First-principles data

diffusion of Cr along the Cu(111)–β-Si3N4(0001) coincidence boundary, lattices matched 9:1 by surface cells, in-plane rotation 0°, Si3N4 lattice strained to fit by -0.3% and -0.3% | r2SCAN (remark: this method missed its lab check; an idealized interface) | E_m of the substitutional Cr–Cu vacancy pair along [-101]: 1.07 eV | E_m of the substitutional Cr–Cu vacancy pair along [1-21]: 1.07 eV | diffusion barrier of the Cr interstitial or interstitialcy along [-101]: 1.74 eV | diffusion barrier of the Cr interstitial or interstitialcy along [1-21]: 1.74 eV